Computed values

compound  symmetry  system  theory  remark  result
TiNi<sub>3</sub>Ge<sub>2</sub>  P6<sub>3</sub>/mmc, No. 194  Ta<sub>Ti</sub> defect, 1/6 substitution  HISS  -  N(E) within ~0.4 eV of E<sub>F</sub> 0.435 states/eV per atom
MgHgZnSe<sub>3</sub>  P3m1, No. 156  -  PBEsol+D3(BJ)  -  calculated max. energy gap near E<sub>F</sub> 0.211 eV; calculated occupied-unoccupied gap 0.211 eV
Ru<sub>6</sub>Pt(0001) surface  R-3m, No. 166  15.4 Å slab  DFT (r2SCAN)  -  average distance from each atom to its closest neighbor 2.630 Å; vertical distance between the film's topmost and bottommost nuclei 13.10 Å; minimum nearest-neighbour distance 2.613 Å
Mg<sub>3</sub>BN<sub>3</sub>  P4/mmm, No. 123  v<sub>B</sub><sup>0</sup> defect, vs. pure elements, 56 atoms/cell  r2SCAN+rVV10  -  E<sub>f</sub> 5.31 eV
Y<sub>2</sub>AuAg<sub>3</sub>(1 1 0) surface  P4mm, No. 99  5.2 Å slab  SOGGA  -  calculated bandgap 0.00 eV
Ca<sub>6</sub>Pd<sub>5</sub>Ag  Cmmm, No. 65  -  DFT (PBEsol)  -  average volume per atom 21.4 Å3/atom
FeRh<sub>4</sub>AuGa<sub>2</sub>  P4/mmm, No. 123  v<sub>Au</sub><sup>0</sup> defect, vs. pure elements, 32 atoms/cell  r2SCAN-L  doubtful: it includes the strain energy of another functional's geometry  E<sub>f</sub> 0.66 eV
CuAg<sub>3</sub>Si<sub>2</sub>S<sub>2</sub>Se<sub>4</sub>  P1, No. 1  -  PET-OMAD-S (machine-learned potential)  -  average volume per atom 21.6 Å3/atom
Ba<sub>7</sub>Bi<sub>3</sub>O<sub>2</sub>  I4/mmm, No. 139  -  r2SCAN-L  -  N(E) within ~0.4 eV of E<sub>F</sub> 0.495 states/eV per atom
Fe<sub>2</sub>PdAl<sub>2</sub>B<sub>2</sub>(1 0 0) surface  Cmmm, No. 65  7.2 Å slab  HISS  -  calculated bandgap 0.00 eV
GaAl3P2Sb2  Cm  (010) surface, 4.1 Å film  SevenNet-l3i5+D3(BJ) (machine-learned potential)  -  surface energy per unit area 0.71 J m-2
Ag<sub>2</sub>Cu<sub>3</sub>Al(0 0 1) surface  P2/m, No. 10  13.1 Å slab  r2SCAN+SOC  doubtful: it includes the strain energy of another functional's geometry  surface energy per unit area 1.20 J m-2
Y8FeGa2  C2/m  (110) surface, 14.3 Å film  hybrid DFT (HSE06)  -  calculated bandgap 0.00 eV
TlPdF<sub>3</sub>  Pm-3m, No. 221  F<sub>i</sub><sup>0</sup> defect, vs. pure elements, 40 atoms/cell  OFR2  doubtful: it includes the strain energy of another functional's geometry  E<sub>f</sub> -0.85 eV
MgZrRh  P4/nmm, No. 129  Ag<sub>Mg</sub> defect, 1/18 substitution  hybrid DFT (HSE06)  -  N(E) within ~0.4 eV of E<sub>F</sub> 0.443 states/eV per atom
HfTe<sub>5</sub>  Cmcm, No. 63  vanadium dopant on a Hf site, 1/6 substitution  r2SCANh  -  largest local magnetic moment (spin contribution) 2.193 μB
BaRuIrGe<sub>2</sub>  I-4m2, No. 119  v<sub>Ru</sub><sup>0</sup> defect, vs. pure elements, 25 atoms/cell  hybrid DFT (HSE06)  doubtful: it includes the strain energy of another functional's geometry  E<sub>f</sub> 1.27 eV
BeZnS<sub>2</sub>(0 1 0) surface  Cm, No. 8  5.4 Å slab  DFT (r2SCAN)  -  surface energy per unit area 0.62 J m-2
Mn2CoAl  F-43m  Zn substituting for Mn (next to 4 Co and 4 Mn), 1 in 16  MACE-MPA-0 (machine-learned potential)  -  ΔE<sub>sub</sub> 0.38 eV
ordered In<sub>0.8</sub>Ga<sub>0.2</sub>P<sub>0.4</sub>As<sub>0.6</sub>(1 0 0) surface  C2, No. 5  14.0 Å slab  DFT (PBEsol)  -  surface energy per unit area 0.84 J m-2
In<sub>3</sub>As<sub>2</sub>Sb  P6<sub>3</sub>mc, No. 186  -  vdW-DF  -  calculated occupied-unoccupied gap 0.000 eV
CaMgLa4Zn6  I4/mmm  -  DFT (PBEsol)  -  average volume per atom 23.6 Å3/atom
AuAg<sub>12</sub>Sn<sub>3</sub>  Amm2, No. 38  Zn<sub>Sn</sub> defect (site 1 of 2), 1/6 substitution  MACE-MPA-0 (machine-learned potential)  -  ΔE<sub>sub</sub> 0.04 eV
FeCo3  P4/nmm  neutral Fe vacancy, 32-atom cell, Fe-rich  DFT (PBEsol)  -  E<sub>f</sub> 1.76 eV